Calculated properties

1T-silicon ditelluride, I atom occupying a Te lattice site, 1 in every 36 substituted by r2SCAN+D3(BJ) -> substitution energy -0.7 eV
Ti2Ni2Zn3 (R-3m, No. 166), (0001) slab, 12.4 Å thick film by MACE-MPA-0 (machine-learned potential) -> surface energy 1.1 J/m²
Mn2B (I4/mcm) by PBEsol -> near-Fermi-level density of states (DOS, window half-width ≈ 0.4 eV) 0.960 states/eV per atom
Sr3CaZn2 (P4/mmm), neutral N interstitial, 24-atom cell by r2SCAN+SOC -> near-Fermi-level density of states (DOS, window half-width ≈ 0.4 eV) 0.721 states/eV per atom
HfNiAuAl (P-3m1), Sc substituting for Hf, 1 in 8 by HSE06 -> near-Fermi-level density of states (DOS, window half-width ≈ 0.4 eV) 0.308 states/eV per atom
Zr4Ir3PtGa2Al2 (Imm2, No. 44) by SOGGA (remark: doubtful: it includes the strain energy of another functional's geometry) -> mixing energy relative to Zr2Pt2GaAl and Zr2Ir2GaAl in the P-6m2 structure -11.86 meV per atom
chromium oxide trifluoride (CrOF3) (P4_1, No. 76), neutral O vacancy, supercell of 40 atoms by HSE06 -> mean radial shift ⟨Δr⟩ of the defect's first neighbours (negative if inward) 0.645 Å, maximum host-atom displacement 0.648 Å
MgLa2 (Cmcm, No. 63), (001) slab, 8.6 Å thick film by PBEsol (remark: doubtful: the cells may differ in a second way, such as a distortion that only some of them made, so their differences needn't come from the stated change) -> surface energy 0.9 J/m²